aluminum-doped 4H-SiC (P6_3mc) containing 1.0×10²¹ cm⁻³ of substitutional Al_C (2.08% of that sublattice), periodic array of neutral dopants, site beside 4 Si (hexagonal), at the undoped r2SCAN lattice, site symmetry 3m, no spin-orbit coupling
functional: r2SCAN meta-GGA
remark: not checked against measurements; another form is close in energy, and other methods may prefer it; the valence band edge is ill-defined
calculated mean energy of the lowest minority-spin impurity band in the gap (above the valence band edge): 0.87 eV
calculated bottom of the lowest minority-spin impurity band in the gap (above the valence band edge): 0.84 eV
calculated top of the lowest minority-spin impurity band in the gap (above the valence band edge): 0.88 eV
occupancy of the lowest minority-spin impurity band in the band gap: 100 %
share on Al of the lowest minority-spin impurity band in the gap: 20 %
percentage of the lowest-energy minority-spin dopant-induced gap band residing on atoms next to aluminum: 31 %

nitrogen-doped 4H-SiC (P6_3mc) containing 1.0×10²¹ cm⁻³ of substitutional N_Si (2.08% of that sublattice), periodic array of neutral dopants, site beside 4 C (hexagonal), at the undoped r2SCAN lattice, site symmetry 3m, no spin-orbit coupling
functional: HSE06 on r2SCAN geometries
remark: not checked against measurements; another form is close in energy, and other methods may prefer it
calculated mean energy of the lowest minority-spin impurity band in the gap (above the valence band edge): 0.31 eV
calculated bottom of the lowest minority-spin impurity band in the gap (above the valence band edge): 0.29 eV
calculated top of the lowest minority-spin impurity band in the gap (above the valence band edge): 0.51 eV
occupancy of the lowest minority-spin impurity band in the band gap: 100 %
share on N of the lowest minority-spin impurity band in the gap: 22 %
percentage of the lowest-energy minority-spin dopant-induced gap band residing on atoms next to nitrogen: 25 %

3C-SiC:Al (F-43m, [Al] = 1.5×10²¹ cm⁻³, 3.12% of C sites), periodic array of neutral dopants, at the undoped r2SCAN lattice, no spin-orbit coupling
functional: LAK on r2SCAN geometries
remark: not checked against measurements; the valence band edge is ill-defined
calculated mean energy of the lowest minority-spin impurity band in the gap (above the valence band edge): 1.09 eV
calculated bottom of the lowest minority-spin impurity band in the gap (above the valence band edge): 0.94 eV
calculated top of the lowest minority-spin impurity band in the gap (above the valence band edge): 1.56 eV
occupancy of the lowest minority-spin impurity band in the band gap: 96 %
share on Al of the lowest minority-spin impurity band in the gap: 21 %
percentage of the lowest-energy minority-spin dopant-induced gap band residing on atoms next to aluminum: 33 %